Simulation summary

* yttrium vanadate (YVO4) [I41/amd], (100) face: r2SCAN surface energy σ 0.64 J m⁻²
* (310)-oriented CsBiBr2 surface [P4/mmm]: r2SCAN surface energy σ 0.08 J m⁻²
* (101)-oriented Mn2PtO6 surface [P42/mnm]: r2SCAN surface energy σ 1.80 J m⁻²
* (101)-oriented TaOI2Br surface [Cm]: r²SCAN+rVV10 surface energy σ 0.16 J m⁻²
* Fe3ZnN [Pm-3m], (111) surface: r2SCAN surface energy σ 1.78 J m⁻²
* (104)-oriented Fe3CoAl4 surface [P4/mmm]: r2SCAN surface energy σ 2.09 J m⁻²
* TiV2N3 [P-3m1], (01-11) surface: r2SCAN surface energy σ 2.06 J m⁻²
* (112)-oriented WMn2B4 surface [Immm]: r2SCAN surface energy σ 1.89 J m⁻²
* (10-12)-oriented TiVTe2 surface [P63/mmc]: r²SCAN+rVV10 surface energy σ 0.91 J m⁻²
* (10-15)-oriented YPd4Ga3 surface [P63/mmc]: r2SCAN surface energy σ 1.21 J m⁻²
* (10-10)-oriented La2CuGaO6 surface [R32]: r²SCAN+U surface energy σ 1.37 J m⁻²
* metaboric acid (HBO2) [P212121], (100) face: r2SCAN surface energy σ 0.39 J m⁻²